{"formula": "bare Ta(110)", "case": "tetrakis(dimethylamido)hafnium adsorbed, 1.23 nm² cell, gas at 10 Pa", "xc": "transition-state theory on r2SCAN+rVV10", "log10 of the equilibrium fractional coverage of the molecular (non-dissociated) precursor state at 250 °C, ignoring its reactions": 0.0}
{"formula": "amorphous MoO3 with 4.1 OH per nm² (a model of molybdenum's native oxide), carrying the product of Mo(cht)(CO)3 → Mo(cht)(CO)2* + CO", "case": "reaction Mo(cht)(CO)2* + H2 → MoH(cht)(CO)2* + H* (with that H on an atom that held the fragment), 1.46 nm² cell, gas at 10 Pa", "xc": "transition-state theory on r2SCAN+rVV10", "remark": "not checked against measurements; a higher saddle may lie on the way; a lower path may exist; a spin crossing wasn't calculated; one patch of a glass that a learned potential made; the adsorbed and transition states count from slightly different forms of the surface; the precursor's own reaction is doubtful; the product can fall back, so it assumes a further step that takes 1 s; the reference surface relaxed to a lower form; the surface rearranged as it relaxed; with estimated vibrations", "log10 of the net turnover frequency in s⁻¹ at 150 °C, neglecting competing reactions": -16.0, "log10 of the net turnover frequency in s⁻¹ at 250 °C, neglecting competing reactions": -12.2, "log10 of the net turnover frequency in s⁻¹ at 350 °C, neglecting competing reactions": -9.8, "log10 of the net turnover frequency in s⁻¹ at 450 °C, neglecting competing reactions": -9.4}